Calculated properties

Task: estimate the DFT-HSE06 result for interstitial H in alpha-Ga2O3 in R-3c (with the pure elements as reservoirs) (remark: not checked against measurements).
Answer: E_form (E_F at midgap) -0.29 eV, equilibrium charge state for a mid-gap Fermi level 1 e and formation energy (charge +1, Fermi level at VBM) -2.61 eV

Task: estimate the rev-vdW-DF2 with HSE06 band edges result for Ta incorporated on the Zn sublattice in ZnTe (Δμ_i = 0 for all elements, relative to the elemental phases) (remark: not checked against measurements).
Answer: E_form (E_F at midgap) 3.34 eV and equilibrium charge state for a mid-gap Fermi level 1 e

Task: estimate the DFT-HSE06 result for interstitial Mo in C in Fd-3m (with the pure elements as reservoirs) (remark: a lower state may be missing; not converged with the cell's size; a hybrid suits this metal reservoir poorly; not checked against measurements).
Answer: E_form (E_F at midgap) 19.11 eV, equilibrium charge state for a mid-gap Fermi level 0.00 e, formation energy (charge +1, Fermi level at VBM) 18.30 eV, formation energy (charge 0, Fermi level at VBM) 19.11 eV and formation energy (charge -1, Fermi level at VBM) 24.01 eV

Q: What does rev-vdW-DF2 with HSE06 band edges give for Si in an interstitial position in ZrHfO4 in No. 4 (ordered alloy, chemical potentials referenced to the elemental phases) (remark: a lower state may be missing; an unsure finite-size correction; not checked against measurements)?
A: The E_form (E_F at midgap) is 2.04 eV and the equilibrium charge state for a mid-gap Fermi level is 4 e.

Q: What does DFT-HSE06 give for P on Si's site in alpha-Si3N4 in P31c (on the 6c site with 4 N neighbours at a mean 1.73 Å, with the pure elements as reservoirs) (remark: not checked against measurements)?
A: The E_form (E_F at midgap) is 2.95 eV, the equilibrium charge state for a mid-gap Fermi level is 1 e, the formation energy (charge +1, Fermi level at VBM) is -0.12 eV and the formation energy (charge -1, Fermi level at VBM) is 8.39 eV.

Task: estimate the rev-vdW-DF2 with HSE06 band edges result for Mg in an interstitial position in As2Se3 in No. 12 (Δμ_i = 0 for all elements, relative to the elemental phases) (remark: a lower state may be missing; not checked against measurements).
Answer: E_form (E_F at midgap) -1.49 eV and equilibrium charge state for a mid-gap Fermi level 2 e

Q: What does rev-vdW-DF2 with HSE06 band edges give for interstitial C in zinc-blende ZnSe in F-43m (with the pure elements as reservoirs) (remark: a lower state may be missing; not checked against measurements)?
A: The E_form (E_F at midgap) is 5.52 eV and the equilibrium charge state for a mid-gap Fermi level is 0.00 e.

Task: estimate the r2SCAN with HSE06 band edges result for Ge incorporated on the As sublattice in cubic BAs (Δμ_i = 0 for all elements, relative to the elemental phases) (remark: not checked against measurements).
Answer: E_form (E_F at midgap) 0.66 eV and equilibrium charge state for a mid-gap Fermi level -1 e

Task: estimate the r2SCAN with HSE06 band edges result for C incorporated on the Mg sublattice in normal spinel Al2MgO4 (Δμ_i = 0 for all elements, relative to the elemental phases) (remark: not checked against measurements).
Answer: E_form (E_F at midgap) 7.90 eV and equilibrium charge state for a mid-gap Fermi level 2 e

Q: What does r2SCAN+rVV10 with HSE06 band edges give for Gd incorporated on the Sn sublattice in romarchite (SnO) (Δμ_i = 0 for all elements, relative to the elemental phases) (remark: an unsure finite-size correction; the guest's 4f shell is frozen; not checked against measurements)?
A: The E_form (E_F at midgap) is -3.79 eV and the equilibrium charge state for a mid-gap Fermi level is 1 e.

Task: estimate the DFT-HSE06 result for interstitial Ta in zinc-blende GaP in F-43m (with the pure elements as reservoirs) (remark: a lower state may be missing; a hybrid suits this metal reservoir poorly; not checked against measurements).
Answer: E_form (E_F at midgap) 4.21 eV, equilibrium charge state for a mid-gap Fermi level 1 e, formation energy (charge +2, Fermi level at VBM) 2.07 eV, formation energy (charge +1, Fermi level at VBM) 3.08 eV, formation energy (charge 0, Fermi level at VBM) 4.56 eV and formation energy (charge -1, Fermi level at VBM) 6.50 eV

Q: What does r2SCAN+rVV10 with HSE06 band edges give for Gd incorporated on the In sublattice in InAs (Δμ_i = 0 for all elements, relative to the elemental phases) (remark: the guest's 4f shell is frozen; not checked against measurements)?
A: The E_form (E_F at midgap) is -1.16 eV and the equilibrium charge state for a mid-gap Fermi level is 0.00 e.

Task: estimate the rev-vdW-DF2 with HSE06 band edges result for Ta in an interstitial position in rutile GeO2 in No. 136 (Δμ_i = 0 for all elements, relative to the elemental phases) (remark: a lower state may be missing; an unsure finite-size correction; not checked against measurements).
Answer: E_form (E_F at midgap) 0.77 eV and equilibrium charge state for a mid-gap Fermi level 5 e

Q: What does DFT-HSE06 give for Ge incorporated on the Hf sublattice in hafnon (HfSiO4) (Δμ_i = 0 for all elements, relative to the elemental phases) (remark: a hybrid suits this metal reservoir poorly; not checked against measurements)?
A: The E_form (E_F at midgap) is 8.99 eV, the equilibrium charge state for a mid-gap Fermi level is 0.00 e, the formation energy (charge +2, Fermi level at VBM) is 7.70 eV, the formation energy (charge 0, Fermi level at VBM) is 8.99 eV and the formation energy (charge -2, Fermi level at VBM) is 16.89 eV.

Q: What does DFT-HSE06 give for In incorporated on the Al sublattice in AlN (Δμ_i = 0 for all elements, relative to the elemental phases) (remark: not checked against measurements)?
A: The E_form (E_F at midgap) is 3.75 eV, the equilibrium charge state for a mid-gap Fermi level is 0.00 e and the formation energy (charge 0, Fermi level at VBM) is 3.75 eV.

Q: What does DFT-HSE06 give for Al on Cd's site in zinc-blende CdS in F-43m (with the pure elements as reservoirs) (remark: not checked against measurements)?
A: The E_form (E_F at midgap) is -1.58 eV, the equilibrium charge state for a mid-gap Fermi level is 1 e and the formation energy (charge +1, Fermi level at VBM) is -2.63 eV.

Task: estimate the rev-vdW-DF2 with HSE06 band edges result for interstitial Ar in α-GeTe in R3m (with the pure elements as reservoirs) (remark: a lower state may be missing; the guest may have taken a host atom's site; not checked against measurements).
Answer: E_form (E_F at midgap) 2.86 eV and equilibrium charge state for a mid-gap Fermi level 0.00 e

Q: What does rev-vdW-DF2 with HSE06 band edges give for As incorporated on the Se sublattice in Ge4Se3S in No. 2 (ordered alloy, Wyckoff position 2i, CN = 3 (Ge), d_avg = 2.57 Å, Δμ = 0 relative to the pure elements) (remark: not checked against measurements)?
A: The E_form (E_F at midgap) is 0.85 eV and the equilibrium charge state for a mid-gap Fermi level is -1 e.

Q: What does DFT-HSE06 give for Hf incorporated on the B sublattice in h-BN (Δμ_i = 0 for all elements, relative to the elemental phases) (remark: a hybrid suits this metal reservoir poorly; not checked against measurements)?
A: The E_form (E_F at midgap) is 3.69 eV, the equilibrium charge state for a mid-gap Fermi level is 1 e, the formation energy (charge +1, Fermi level at VBM) is 0.93 eV, the formation energy (charge 0, Fermi level at VBM) is 4.81 eV and the formation energy (charge -1, Fermi level at VBM) is 9.52 eV.

Task: estimate the rev-vdW-DF2 with HSE06 band edges result for W in an interstitial position in InP (Δμ_i = 0 for all elements, relative to the elemental phases) (remark: a lower state may be missing; not checked against measurements).
Answer: E_form (E_F at midgap) 5.07 eV and equilibrium charge state for a mid-gap Fermi level 2 e

Task: estimate the rev-vdW-DF2 with HSE06 band edges result for Na on Si's site in diamond cubic Si in Fd-3m (with the pure elements as reservoirs) (remark: not checked against measurements).
Answer: E_form (E_F at midgap) 3.65 eV and equilibrium charge state for a mid-gap Fermi level 0.00 e

Q: What does DFT-HSE06 give for H incorporated on the O sublattice in C-type Dy2O3 (Δμ_i = 0 for all elements, relative to the elemental phases) (remark: the guest's 4f shell is frozen; not checked against measurements)?
A: The E_form (E_F at midgap) is 3.76 eV, the equilibrium charge state for a mid-gap Fermi level is 1 e, the formation energy (charge +1, Fermi level at VBM) is 1.02 eV and the formation energy (charge -1, Fermi level at VBM) is 10.68 eV.

Task: estimate the rev-vdW-DF2 with HSE06 band edges result for C incorporated on the N sublattice in GaN (Δμ_i = 0 for all elements, relative to the elemental phases) (remark: not checked against measurements).
Answer: E_form (E_F at midgap) 3.15 eV and equilibrium charge state for a mid-gap Fermi level -1 e

Task: estimate the r2SCAN with HSE06 band edges result for B incorporated on the N sublattice in anosovite-type Ta3N5 (at the 4c position, 4 × Ta at ⟨d⟩ = 2.14 Å, Δμ = 0 for every species exchanged, relative to its elemental phase) (remark: a lower state may be missing; an unsure finite-size correction; not checked against measurements).
Answer: E_form (E_F at midgap) 0.15 eV and equilibrium charge state for a mid-gap Fermi level 6 e